formula	space group	method	formation energy [eV atom⁻¹]
LiBaBi	Pnma	r2SCAN+rVV10	-1.03
Na$_{2}$InPb	P4/mmm	r2SCAN+rVV10	-0.18
PaRuB$_{2}$	Pnma	DFT-r2SCAN	-0.60
CdZnSe$_{2}$	P3m1	r2SCAN+rVV10	-0.75